Crystal, Space group, Case, Theory, Remark, Result
model 3 of the SiO2/Si(001) interface, -, "O atom (bonded to 2 Si at 1.61 to 1.67 Å with an angle of 134°; 3.0 Å from the defect's centre; 1.4 Å into the amorphous SiO2 from the interface) at a Si dangling bond (backed by three Si, a centre of the Pb family) with B in place of the Si (charge -1; spin moment 1 μB; 1.1 Å into the Si from the interface) in a stack", r2SCAN ΔSCF on HSE06 geometries, atoms' shifts narrowly missed their lab check; one small model of the interface; the mean of any spin-split line, O 1s binding energy shift relative to the average inside the defect-free amorphous SiO2 -1.44 eV
ZrO2 on Al2O3 (both amorphous), -, O atom (bonded to 3 Zr at 2.07 to 2.23 Å; 3.2 Å from the defect's centre; 5.9 Å into the amorphous ZrO2 from the other interface) at an O vacancy (charge 0; 5.7 Å into the amorphous ZrO2 from the interface) in a stack, HSE06 ΔSCF, atoms' shifts narrowly missed their lab check; one small model of the interface; includes a wider rearrangement of the stack, "EB(O 1s, with defect) − EB(O 1s, same atom without defect) 0.06 eV"
hydroxylated hexagonal La2O3(0001) (10.0 OH/nm²), -, "O atom (bonded to Mo) of intact adsorbed MoO2Cl2, coverage 0.83 per nm²", r2SCAN ΔSCF on r2SCAN+rVV10 geometries, "not checked against measurements; one of several forms of this termination; the surface is metastable, as it has a lower form; partly dissociated, with a bond stretched by over 18%; a bond of the surface opens; a little less sure, as it converged slowly", ΔBE(O 1s) vs. O bonded to Mo in MoO2Cl2(g) -4.12 eV; core-hole screening part of the O 1s CLS relative to O bonded to Mo in an isolated MoO2Cl2 molecule -1.52 eV
amorphous InGaZnO4 capped with amorphous SiO2 (model no. 2), -, O atom (bonded to 2 Ga at 1.88 to 1.94 Å and 1 Zn at 1.93 Å; 2.9 Å from the defect's centre; 3.5 Å into the amorphous InGaZnO4 from the interface) at an O vacancy with added 2 Cl (charge 0; 1.9 Å into the amorphous InGaZnO4 from the interface) in a stack, HSE06 ΔSCF, atoms' shifts narrowly missed their lab check; one small model of the interface; includes a wider rearrangement of the stack, "EB(O 1s, with defect) − EB(O 1s, same atom without defect) -0.40 eV"
non-crystalline Al2O3 on the (-201) plane of beta-phase Ga2O3, -, O atom (bonded to 3 Ga at 1.83 to 1.93 Å; 5.0 Å from the defect's centre; 5.7 Å into the β-Ga2O3 from the interface) at an O vacancy with added 2 H (charge +2; 2.4 Å into the β-Ga2O3 from the interface) in a stack, HSE06 ΔSCF, atoms' shifts narrowly missed their lab check; one small model of the interface; the glass has partly ordered, ΔBE of the O 1s level relative to the mean β-Ga2O3 line without the defect 0.74 eV
clean Al(111) surface, -, "O atom (bonded to H and C, and to Al of the surface) of intact adsorbed HCOOH, coverage 0.91 per nm²", RPBE ΔSCF on r2SCAN+rVV10 geometries, not checked against measurements, "O 1s BE shift (adsorbate-free surface WF added, ref. O bound to H and C in HCOOH gas) -3.45 eV"
monoclinic HfO2, -, "defect pair of an interstitial hydrogen atom and a scandium substitutional on hafnium, charge 0, atom: O with 1 H at 0.99 Å, 2 Hf at 2.16 to 2.24 Å and 1 Sc at 2.19 Å, 1.0 Å from the defect", HSE06 ΔSCF on r2SCAN geometries, such values missed their lab check, O 1s core-level shift relative to the same site in the perfect crystal 1.95 eV; O 1s binding energy minus its site-averaged value in the defect-free lattice 1.69 eV
non-crystalline In-Zn oxide of metal composition In:Zn = 1:2, -, "O atom (of a hydroxyl; neighbours Zn at 1.96 Å (which has 4 O), Zn at 2.00 Å (5 O), In at 2.20 Å (6 O); H at 0.993 Å; 0.99 Å from the defect) at two interstitial H from a split H2 (charge 0; as one H on metal and a hydroxyl; the metals nearest to either H are Zn at 1.6 Å, Zn at 2.4 Å, Zn at 2.4 Å, Zn at 2.5 Å and In at 2.6 Å)", LAK ΔSCF on r2SCAN geometries, a learned potential made the glass, ΔBE(O 1s) relative to the O mean in the defect-free film 1.68 eV
HfSiO4, I41/amd, "Ti on Hf's site next to Y on Hf's site, charge -1, atom: O with 1 Si at 1.61 Å, 1 Ti at 2.09 Å and 1 Y at 2.22 Å, 2.1 Å from the defect", r2SCAN ΔSCF, such values missed their lab check, change in oxygen 1s binding energy from its perfect-crystal value -0.76 eV; initial-state contribution to the O 1s core-level shift relative to the perfect crystal -0.56 eV; final-state contribution to the O 1s core-level shift relative to the perfect crystal -0.20 eV
a-In2O3, -, "O atom (neighbours In at 2.00 Å (which has 5 O), In at 2.07 Å (5 O), In at 2.12 Å (5 O)), defect-free, quenched sample 5", HSE06 ΔSCF on r2SCAN geometries, not checked against measurements; a learned potential made the glass, ΔBE(O 1s) relative to the O mean in the defect-free film -0.07 eV
gaseous hydrogen peroxide (H2O2), -, "O atom (bonded to H and O; one of 2 alike), isolated molecule", CCSD(T) with a fixed core hole on r2SCAN+rVV10 geometries, -, ΔEB(O 1s) relative to O bound to 2 H in H2O(g) 1.02 eV
non-crystalline In-Zn oxide of metal composition In:Zn = 5:1, -, "O atom (neighbours In at 2.07 Å (which has 5 O), In at 2.10 Å (5 O), In at 2.12 Å (6 O), Zn at 2.19 Å (4 O)), defect-free, quenched sample 4", LAK ΔSCF on r2SCAN geometries, not checked against measurements; a learned potential made the glass, ΔBE(O 1s) relative to the O mean in the defect-free film 0.40 eV
α-cristobalite SiO2(101) with 4.9 single silanols per nm², -, "O atom (in a molecule with no bond to the surface; bonded to H and C; accepting an H bond from O, donating an H bond to O; one of 2 alike) of intact adsorbed ethylene glycol, coverage 0.61 per nm²", PBEsol ΔSCF on r2SCAN+rVV10 geometries, not checked against measurements, "core-level O 1s binding-energy shift (relative to O bonded to H and C in gaseous glycol, a mean over 2 such atoms) 0.10 eV"
amorphous In-Ga-Zn oxide (In:Ga:Zn = 1:3:6), -, "O atom (neighbours Ga at 1.90 Å (which has 5 O), Zn at 1.95 Å (4 O), In at 2.13 Å (5 O), Zn at 2.48 Å (4 O); 2.6 Å from the defect) at an O vacancy holding two H (charge 0; as two H on metals; the missing O was bonded to 3 In and 1 Zn; nearest metals Zn at 2.3 Å, In at 2.3 Å, In at 2.4 Å, In at 2.5 Å and In at 3.0 Å)", r2SCAN ΔSCF, not checked against measurements; a learned potential made the glass, ΔBE(O 1s) relative to the O mean in the defect-free film -0.36 eV
monoclinic ZrO2, -, "beryllium substitutional on zirconium, charge 0, atom: O with 1 O at 1.48 Å and 1 Zr at 2.15 Å, 1.9 Å from the defect", HSE06 ΔSCF on r2SCAN geometries, "such values missed their lab check; metastable, as the same atoms form a lower defect", O 1s core-level shift relative to the same site in the perfect crystal 1.67 eV; O 1s binding energy minus its site-averaged value in the defect-free lattice 1.42 eV
non-crystalline Ga-Zn oxide of metal composition Ga:Zn = 1:2, -, "O atom (neighbours Zn at 1.90 Å (which has 4 O), Zn at 1.96 Å (4 O), Zn at 2.01 Å (3 O), Zn at 2.06 Å (5 O); 3.57 Å from the defect) at an O vacancy holding one H (charge -1; as H on metal; the missing O was bonded to 1 Ga and 3 Zn; nearest metals Zn at 1.8 Å, Zn at 1.9 Å, Zn at 1.9 Å, Ga at 2.3 Å and Zn at 3.2 Å)", r2SCAN ΔSCF, "not checked against measurements; a learned potential made the glass; metals trap two of the electrons, and in HSE06 such forms are almost never as stable as charge +1; without the cell's charged background, about 0.2 eV higher per unit of positive charge", ΔBE(O 1s) relative to the O mean in the defect-free film -0.87 eV
non-crystalline InGaZnO4 carrying 6.9 OH per nm² of surface, -, "O atom (in C7H12NOZr; bonded to H and Zr) of the adsorbed product of the step O-Zr(C5H5)(NMe2)2* + H2O → O-Zr(C5H5)(NMe2)(OH)* + HNMe2 (earlier: ZrCp(NMe2)3 binds at O-H and loses NMe2 as HNMe2), coverage 0.86 per nm²", PBEsol ΔSCF on r2SCAN+rVV10 geometries, "not checked against measurements; one small patch, and a learned potential made the glass; the surface is metastable, as it has a lower form; the product may have lower forms", ΔEB(O 1s) relative to O bound to 2 H in H2O(g) -4.19 eV
beta-Ga2O3, C2/m, "Be on Ga's site next to a vacancy of O, charge +1, on the O site with 3 Ga at 1.84 to 1.94 Å and the Ga site with 4 O at 1.84 to 1.87 Å, atom: O with 1 Be at 1.58 Å and 3 Ga at 2.05 to 2.06 Å, 1.6 Å from the defect", HSE06 ΔSCF on r2SCAN geometries, such values missed their lab check, O 1s core-level shift relative to the same site in the perfect crystal 0.00 eV; O 1s binding energy minus its site-averaged value in the defect-free lattice 0.10 eV
non-crystalline In-Ga oxide of metal composition In:Ga = 3:1, -, "O atom (neighbours Ga at 1.86 Å (which has 4 O), In at 2.09 Å (5 O), In at 2.22 Å (5 O); 2.57 Å from the defect) at an O vacancy (charge 0; the missing O was bonded to 3 In and 1 Ga; nearest metals Ga at 1.6 Å, In at 2.0 Å, In at 2.3 Å, In at 2.7 Å and Ga at 3.4 Å)", LAK ΔSCF on r2SCAN geometries, not checked against measurements; a learned potential made the glass; it may ionize in a larger cell, ΔBE(O 1s) relative to the O mean in the defect-free film 0.05 eV
α-quartz GeO2, "P3121, No. 152", "defect pair of a missing oxygen atom and an aluminum substitutional on germanium, charge +1, atom: O with 3 Ge at 1.85 to 2.01 Å, 2.0 Å from the defect", PBEsol ΔSCF on r2SCAN geometries, such values missed their lab check, change in oxygen 1s binding energy from its perfect-crystal value 1.59 eV
HfO2 on In2O3 (both amorphous), -, O atom (bonded to 1 H at 0.97 Å and 2 In at 2.10 to 2.22 Å; bonded to the added H; 5.8 Å into the amorphous In2O3 from the interface) at an O vacancy with added 2 H (charge +4; 5.2 Å into the amorphous In2O3 from the interface) in a stack, PBEsol ΔSCF on HSE06 geometries, atoms' shifts narrowly missed their lab check; one small model of the interface; includes a wider rearrangement of the stack; an unsure alignment; the passivant doesn't stay bonded at the defect, "EB(O 1s, with defect) − EB(O 1s, same atom without defect) 1.44 eV; initial-state part of the defect-induced O 1s BE shift (same atom, with vs. without the defect) 0.67 eV; core-hole screening contribution to the O 1s shift with respect to the same atom in the absence of the defect 0.77 eV"
a-In–Ga–Zn–O with cation ratio In:Ga:Zn = 1:3:2, -, "O atom (neighbours Ga at 1.89 Å (which has 4 O), Zn at 1.93 Å (3 O), Ga at 1.96 Å (5 O); 2.99 Å from the defect) at an O vacancy (charge 0; the missing O was bonded to 2 Ga and 1 Zn; nearest metals Ga at 1.5 Å, Ga at 1.6 Å, Zn at 1.9 Å, Ga at 3.5 Å and Zn at 3.5 Å)", LAK ΔSCF on r2SCAN geometries, not checked against measurements; a learned potential made the glass, ΔBE(O 1s) relative to the O mean in the defect-free film -0.15 eV
non-crystalline In-Ga oxide of metal composition In:Ga = 1:1, -, "O atom (neighbours Ga at 1.85 Å (which has 4 O), In at 2.10 Å (5 O), In at 2.18 Å (6 O); 3.98 Å from the defect) at an O vacancy (charge +2; the missing O was bonded to 3 Ga; nearest metals Ga at 2.0 Å, Ga at 2.2 Å, Ga at 2.3 Å, Ga at 3.2 Å and In at 3.5 Å)", LAK ΔSCF on r2SCAN geometries, "not checked against measurements; a learned potential made the glass; without the cell's charged background, about 0.2 eV higher per unit of positive charge", ΔBE(O 1s) relative to the O mean in the defect-free film -0.15 eV
non-crystalline Ga-Zn oxide of metal composition Ga:Zn = 1:5, -, "O atom (neighbours Ga at 1.84 Å (which has 4 O), Zn at 1.91 Å (4 O), Zn at 2.02 Å (4 O); 3.53 Å from the defect) at an O vacancy holding one H (charge -1; as H on metal; the missing O was bonded to 4 Zn; nearest metals Zn at 1.6 Å, Zn at 1.8 Å, Zn at 1.8 Å, Zn at 2.5 Å and Zn at 3.4 Å)", r2SCAN ΔSCF, "not checked against measurements; a learned potential made the glass; metals trap two of the electrons, and in HSE06 such forms are almost never as stable as charge +1; without the cell's charged background, about 0.2 eV higher per unit of positive charge", ΔBE(O 1s) relative to the O mean in the defect-free film -0.57 eV